With r2SCAN meta-GGA, we obtain for GaN with dual cation substitution by Li (8.33%) and Ta (8.33%) in the layered-hexagonal (h-BN-type) phase, layers held planar (σ = 0, single SQS configuration, Ga₄₀Li₄Ta₄N₄₈) (remark: not checked against measurements) an E − Ewz of 271.5 meV per formula unit.

Calculations on GaN with dual cation substitution by Be (25%) and Hf (25%) in the layered-hexagonal (h-BN-type) phase, layers held planar (σ = 0, single SQS configuration, Ga₂₄Be₁₂Hf₁₂N₄₈) with HSE06 on r2SCAN+rVV10 geometries (remark: not checked against measurements) yield an E − Ewz of 219.7 meV per formula unit.